First-principles data

indium dangling bond with two P neighbours and one O neighbour plus an added F atom, near a HfO2/InP(001) (In-terminated) interface, 1.0 Å into the InP from interface 2, the lower cation-terminated (001) face of InP against HfO2 / HISS (remark: one site in one model; the site was built around H, so may be tight; a lower structure may be missing; the passivant doesn't stay bonded at the defect; the defect moves or rebonds away from this site; its depth differs with its charge; not checked against measurements) / E_b vs. free F atom (E_F = E_V of InP, positive when bound): 4.93 eV / energy released on binding a free F atom with the Fermi level in the middle of the InP band gap: 4.08 eV
C_O with added F near the a-SiO2/a-InGaZnO4 interface, 1.7 Å into the amorphous InGaZnO4 from interface 1 / HSE06 (remark: one site in one model; includes a wider rearrangement of the stack; not checked against measurements) / E_b(F) at constant q = +2 (vs. free F atom, E_b > 0 means bound): 2.13 eV / E_b(F) at constant q = +1 (vs. free F atom, E_b > 0 means bound): 3.33 eV
an N dangling bond (backed by two Si and one Ga) with added F near the interface of Si3N4 on the polar faces of GaN, 1.1 Å into the amorphous Si3N4 from interface 1, the Ga face, (0001), of GaN against Si3N4 / r²SCAN (remark: one site in one model; the site was built around H, so may be tight; a lower structure may be missing; the passivant doesn't stay bonded at the defect; the defect moves or rebonds away from this site; not checked against measurements) / E_b(F) at constant q = -1 (vs. free F atom, E_b > 0 means bound): 2.53 eV / E_b vs. free F atom (E_F = E_V of GaN, positive when bound): 0.89 eV / energy released on binding a free F atom with the Fermi level in the middle of the GaN band gap: 2.54 eV / F binding energy E_b (free-atom reference, positive if bound, E_F at the GaN CBM): 3.72 eV
V_O–F complex near the a-Al2O3/β-Ga2O3(-201) interface, 5.0 Å into the amorphous Al2O3 from interface 1 / HISS (remark: one site in one model; not checked against measurements) / E_b(F) at constant q = +1 (vs. free F atom, E_b > 0 means bound): 7.24 eV / binding energy (positive if bound) relative to a free F atom (Fermi level at the CBM of β-Ga2O3): 6.70 eV
an N vacancy with added F near the interface of Al2O3 on GaN(0001), 1.5 Å into the GaN from interface 1, the Ga face, (0001), of GaN against Al2O3 / r²SCAN (remark: one site in one model; the defect moves or rebonds away from this site; includes a wider rearrangement of the stack; its depth differs with its charge; not checked against measurements) / F binding energy E_b (free-atom reference, positive if bound, E_F at the GaN CBM): 4.30 eV
C_Si–F complex near the interface between SiO2 and the polar faces of 4H-SiC, 3.2 Å into the 4H-SiC from interface 1, the Si face, (0001), of 4H-SiC against SiO2 / HSE06 (remark: one site in one model; its depth differs with its charge; not checked against measurements) / E_b(F) at constant q = +1 (vs. free F atom, E_b > 0 means bound): 2.83 eV / E_b(F) at constant q = 0 (vs. free F atom, E_b > 0 means bound): 0.71 eV / E_b(F) at constant q = -1 (vs. free F atom, E_b > 0 means bound): 1.47 eV / F binding energy relative to the gas-phase atom (positive when bound, E_F midway between the VBM and CBM of 4H-SiC): 0.92 eV / energy cost of removing the bound F as a free atom with E_F at the conduction band edge of 4H-SiC: 1.21 eV
O vacancy plus F close to the interface between orthorhombic-phase HfO2(100) and amorphous SiO2, 0.7 Å into the orthorhombic HfO2 from interface 1 / HSE06 (remark: one site in one model; not checked against measurements) / E_b(F) at constant q = +1 (vs. free F atom, E_b > 0 means bound): 6.93 eV / E_b(F) at constant q = 0 (vs. free F atom, E_b > 0 means bound): 6.06 eV / binding energy (positive if bound) relative to a free F atom (Fermi level at the CBM of orthorhombic HfO2): 6.36 eV
V_O + F near the interface of a-La2O3 on a-HfO2, 0.5 Å into the amorphous HfO2 from interface 1 / HSE06 (remark: one site in one model; not checked against measurements) / E_b(F) at constant q = +1 (vs. free F atom, E_b > 0 means bound): 6.75 eV / E_b(F) at E_F = E_C of a-La2O3 (vs. free F atom, E_b > 0 means bound): 4.90 eV
an S vacancy with added F near the interface of amorphous Al2O3 on monolayer MoS2, 1.5 Å into the monolayer MoS2 from interface 1 / HISS (remark: one site in one model; a broken-symmetry spin state; not checked against measurements) / E_b(F) at constant q = -1 (vs. free F atom, E_b > 0 means bound): 3.51 eV
HfO2 on SiO2 on Si(110), Si dangling bond (backed by three Si, a centre of the Pb family) with added F near the interface, 0.9 Å into the Si from interface 1, the upper (110) face of Si against SiO2 / r²SCAN (remark: one site in one model; the site was built around H, so may be tight; a lower structure may be missing; not checked against measurements) / E_b(F) at constant q = 0 (vs. free F atom, E_b > 0 means bound): 5.10 eV / E_bind (isolated F atom reference, E_F = E_VBM(Si), > 0 if bound): 5.02 eV / E_bind (isolated F atom reference, E_F = E_V + E_g/2 of Si, > 0 if bound): 5.10 eV / binding energy referenced to a single F atom in vacuum (n-type limit with E_F at the Si CBM, positive for exothermic binding): 5.10 eV
near-interface V_S–F defect in an a-HfO2/ML MoS2 stack, 1.5 Å into the monolayer MoS2 from interface 1 / HSE06+D3(BJ) (remark: one site in one model; not checked against measurements) / E_b(F) at constant q = +1 (vs. free F atom, E_b > 0 means bound): 5.42 eV / E_b(F) at constant q = 0 (vs. free F atom, E_b > 0 means bound): 4.33 eV / E_b(F) at constant q = -2 (vs. free F atom, E_b > 0 means bound): 3.28 eV / E_b (>0 bound, free F atom reference) with E_F at the VBM of ML MoS2: 5.42 eV / E_b relative to an isolated F atom (positive if bound), E_F at midgap of monolayer MoS2: 4.55 eV / E_b relative to an isolated F atom (positive if bound), E_F at the conduction-band minimum of monolayer MoS2: 3.61 eV
V_O + F near the interface of a-ZrO2 on a-Al2O3, 0.1 Å into the amorphous Al2O3 from interface 1 / HSE06 (remark: one site in one model; the defect moves or rebonds away from this site; includes a wider rearrangement of the stack; not checked against measurements) / E_b(F) at constant q = +1 (vs. free F atom, E_b > 0 means bound): 5.59 eV